First-principles data

MgCu2SiS3Se [Cm], Br substituting for S (site 2 of 2), 1 in 12 | TASK | net spin magnetisation per cell 0.994 μ_B | largest local spin magnetic moment μ$_{spin}$ 0.315 μ_B
HfZr$_3$O$_8$ [I-42m], neutral point defect Li$_{i}$, 24-atom host supercell | LDA (remark: doubtful: the moment doesn't fit the electron count, so bands are partly filled on this k-mesh) | net spin magnetisation per cell 0.796 μ_B | largest local spin magnetic moment μ$_{spin}$ 0.095 μ_B